Simulation summary

1. ScAu (Pm-3m), r2SCAN structure: PBEsol (remark: the lattice has imaginary phonons at 295 K in one or more functionals) ballistic conductance per unit area across the (001) plane 0.720 ×10¹⁵ S/m², ballistic conductance per unit area across the (110) plane 0.818 ×10¹⁵ S/m², ballistic conductance per unit area across the (111) plane 0.872 ×10¹⁵ S/m²
2. ZrIr (No. 63), geometry optimized at the r²SCAN level, axis convention a < c < b: HSE06 ballistic conductance per unit area across the (111) plane 0.522 ×10¹⁵ S/m²
3. LaNiAsO (No. 129), crystal structure from r2SCAN: LAK ballistic conductance per unit area across the (001) plane 0.0342 ×10¹⁵ S/m², ballistic conductance per unit area across the (100) plane 0.564 ×10¹⁵ S/m², ballistic conductance per unit area across the (110) plane 0.529 ×10¹⁵ S/m², ballistic conductance per unit area across the (101) plane 0.506 ×10¹⁵ S/m², ballistic conductance per unit area across the (111) plane 0.500 ×10¹⁵ S/m²
4. ScOsB2 (Pnma), r2SCAN structure, axes b < a < c: LAK ballistic conductance per unit area across the (001) plane 0.228 ×10¹⁵ S/m², ballistic conductance per unit area across the (100) plane 0.250 ×10¹⁵ S/m², ballistic conductance per unit area across the (010) plane 0.230 ×10¹⁵ S/m², ballistic conductance per unit area across the (110) plane 0.246 ×10¹⁵ S/m², ballistic conductance per unit area across the (101) plane 0.235 ×10¹⁵ S/m², ballistic conductance per unit area across the (011) plane 0.225 ×10¹⁵ S/m²
5. Li2AgPb (F-43m), r2SCAN structure: HSE06 ballistic conductance per unit area across the (001) plane 0.585 ×10¹⁵ S/m², ballistic conductance per unit area across the (110) plane 0.580 ×10¹⁵ S/m², ballistic conductance per unit area across the (111) plane 0.588 ×10¹⁵ S/m²
6. Mg2Tl (P-62m), r2SCAN structure: r2SCAN ballistic conductance per unit area across the (0001) plane 0.548 ×10¹⁵ S/m², ballistic conductance per unit area across the (10-10) plane 0.392 ×10¹⁵ S/m², ballistic conductance per unit area across the (11-20) plane 0.386 ×10¹⁵ S/m², ballistic conductance per unit area across the (10-11) plane 0.547 ×10¹⁵ S/m²
7. HfCo$_{2}$Si$_{2}$ (No. 139), crystal structure from r2SCAN: r2SCAN with spin–orbit coupling ballistic conductance per unit area across the (001) plane 0.743 ×10¹⁵ S/m², ballistic conductance per unit area across the (100) plane 0.493 ×10¹⁵ S/m², ballistic conductance per unit area across the (110) plane 0.473 ×10¹⁵ S/m², ballistic conductance per unit area across the (101) plane 0.528 ×10¹⁵ S/m², ballistic conductance per unit area across the (111) plane 0.501 ×10¹⁵ S/m²
8. TiB (No. 62): TASK (remark: not checked against measurements) ballistic conductance per unit area across the (111) plane 0.848 ×10¹⁵ S/m², average Sharvin conductance per unit area over all plane orientations 0.712 ×10¹⁵ S/m²
9. YRh2B2C (I4/mmm), r2SCAN structure: PBEsol ballistic conductance per unit area across the (001) plane 0.540 ×10¹⁵ S/m², ballistic conductance per unit area across the (100) plane 0.585 ×10¹⁵ S/m², ballistic conductance per unit area across the (110) plane 0.603 ×10¹⁵ S/m², ballistic conductance per unit area across the (101) plane 0.577 ×10¹⁵ S/m², ballistic conductance per unit area across the (111) plane 0.595 ×10¹⁵ S/m²
10. β-MoB (Cmcm): HSE06 (remark: not checked against measurements) ballistic conductance per unit area across the (001) plane 1.24 ×10¹⁵ S/m², ballistic conductance per unit area across the (100) plane 0.855 ×10¹⁵ S/m², ballistic conductance per unit area across the (010) plane 0.925 ×10¹⁵ S/m², ballistic conductance per unit area across the (110) plane 0.875 ×10¹⁵ S/m², ballistic conductance per unit area across the (101) plane 1.03 ×10¹⁵ S/m², ballistic conductance per unit area across the (011) plane 1.20 ×10¹⁵ S/m²
11. Mg2Rh (I4/mmm), r2SCAN structure: HSE06 ballistic conductance per unit area across the (001) plane 0.652 ×10¹⁵ S/m², ballistic conductance per unit area across the (100) plane 0.561 ×10¹⁵ S/m², ballistic conductance per unit area across the (110) plane 0.490 ×10¹⁵ S/m², ballistic conductance per unit area across the (101) plane 0.552 ×10¹⁵ S/m², ballistic conductance per unit area across the (111) plane 0.513 ×10¹⁵ S/m²
12. B19 AuCd (No. 51), r2SCAN cell and atomic positions, with c > a > b: LAK ballistic conductance per unit area across the (001) plane 0.780 ×10¹⁵ S/m², ballistic conductance per unit area across the (100) plane 0.817 ×10¹⁵ S/m², ballistic conductance per unit area across the (010) plane 0.807 ×10¹⁵ S/m², ballistic conductance per unit area across the (110) plane 0.810 ×10¹⁵ S/m², ballistic conductance per unit area across the (101) plane 0.813 ×10¹⁵ S/m², ballistic conductance per unit area across the (011) plane 0.792 ×10¹⁵ S/m²
13. SrMgIn$_{3}$ (No. 119), crystal structure from r2SCAN: HSE06 ballistic conductance per unit area across the (001) plane 0.208 ×10¹⁵ S/m², ballistic conductance per unit area across the (100) plane 0.325 ×10¹⁵ S/m², ballistic conductance per unit area across the (110) plane 0.357 ×10¹⁵ S/m², ballistic conductance per unit area across the (101) plane 0.314 ×10¹⁵ S/m², ballistic conductance per unit area across the (111) plane 0.347 ×10¹⁵ S/m²
14. La4RuCd (F-43m), r2SCAN structure: LAK ballistic conductance per unit area across the (001) plane 0.201 ×10¹⁵ S/m², ballistic conductance per unit area across the (110) plane 0.199 ×10¹⁵ S/m², ballistic conductance per unit area across the (111) plane 0.198 ×10¹⁵ S/m²
15. NiSi (Pmmn), with the a axis shorter than b: HSE06 (remark: not checked against measurements) ballistic conductance per unit area across the (111) plane 0.543 ×10¹⁵ S/m², average Sharvin conductance per unit area over all plane orientations 0.554 ×10¹⁵ S/m²
16. LiIr (No. 187): HSE06 (remark: not checked against measurements) ballistic conductance per unit area across the (0001) plane 0.0629 ×10¹⁵ S/m², ballistic conductance per unit area across the (10-10) plane 1.13 ×10¹⁵ S/m², ballistic conductance per unit area across the (11-20) plane 1.20 ×10¹⁵ S/m², ballistic conductance per unit area across the (10-11) plane 1.01 ×10¹⁵ S/m², average Sharvin conductance per unit area over all plane orientations 0.922 ×10¹⁵ S/m²